First-principles data

a supported Re_4 cluster on bare AlN(10-10) (lowest form found, unreacted with the surface) was studied in HSE06+D3(BJ)//r2SCAN+rVV10 (remark: the same calculation in r2SCAN+rVV10 missed its lab check), where its Eb = [n E_adatom/slab − E_cluster/slab − (n − 1) E_slab]/n equals 2.03 eV, its average binding energy per atom of the supported cluster, free-atom reference (positive = bound) equals 4.62 eV and its E_2 + E_2 − EN (adsorbed clusters, N the total number of atoms) equals 1.89 eV.

Within HSE06 on r2SCAN geometries, nickel on the germanium site at the undissociated screw dislocation in Ge (space group Fd-3m) (Burgers vector 1/2⟨110⟩, line along ⟨110⟩, core structure: glide set, reconstructed with a double period, one defect per 16.1 Å of line) (remark: the same calculation in r2SCAN missed its lab check in Si; an electronic state is unsure) is found to have a binding energy to the dislocation in charge state -1 (positive = attractive) of 1.09 eV and a binding energy to the dislocation in charge state 0 (positive = attractive) of 1.29 eV.

Al2O3(10-11) (space group R-3c) (corundum-type structure, 15.7 Å slab, with a stepped cut in a cell of 5.13 × 8.46 Å at 95°, for the O atom 1.04 Å below the outermost atom) was studied in DFT (r2SCAN), where its partial charge from Bader analysis equals -1.62 e and its shortest oxygen-aluminum distance equals 1.679 angstrom.

A complex of Cl substituting for O and N substituting for O in monoclinic ZrO2 (charge +3, spin 1/2, on the O site with 3 Zr at a mean 2.09 Å and the O site with 3 Zr at a mean 2.09 Å, about C1 symmetry) was studied in DD-PBE0 on HSE06 geometries, where its spin population summed over all Cl atoms equals 0.01 electrons, its spin population summed over all N atoms equals 0.76 electrons, its spin population summed over all O atoms equals 0.23 electrons and its spin population summed over all Zr atoms equals 0.01 electrons.

Within hybrid DFT (HSE06), Fe on Ga's site next to Zn on Ga's site in wurtzite GaN (space group P63mc) (charge 0, spin 2, about C1 symmetry, nucleus: Ga with 4 N at 1.94 to 1.97 Å, 3.2 Å from the atom with the most spin) (remark: the isotropic part lacks core polarization) is found to have an A_iso(⁶⁹Ga) of 23.8 MHz and a ⁶⁹Ga anisotropic hyperfine parameter b (A∥ = a + 2b) of 1.82 MHz.

Within r2SCAN+rVV10, wurtzite GaN with Li on 12.5% of the cation sites and Zr on 25% of the cation sites (stress-free, one quasi-random Ga30Zr12Li6N48 cell, uniform polarization reversal through the layered hexagonal structure) is found to have a transition-state volume per cation of 23.79 Å³, a transition-state c/a ratio of 1.333 and a calculated bandgap (at the transition state) of 1.8 eV.

A complex of Ca substituting for Hf and an O monovacancy in monoclinic HfO2 (space group P2_1/c) (on the O site with 3 Hf neighbours at a mean 2.08 Å, net spin 0 μB at charge 0 and 1 μB at charge -1, in a metastable form at charge -1) was studied in DFT (r2SCAN) (remark: the host also self-traps holes; such values missed their lab check), where its emission bandwidth at 0 K for hole capture by a center of charge -1 equals 0.52 eV.

Within PBEsol ΔSCF on r2SCAN+rVV10 geometries, a Cl atom (bonded to In of the surface; accepting an H bond from O) of reacted HCl (split into Cl (on In) and H (on O)) on In2O3(111) (bixbyite, hydroxylated, bridging OH: 3.4 nm⁻²) (coverage 0.56 per nm²) (remark: not checked against measurements; other products may be lower) is found to have a Cl 2p3/2 binding energy minus that of Cl bonded to H in gaseous HCl of -4.52 eV.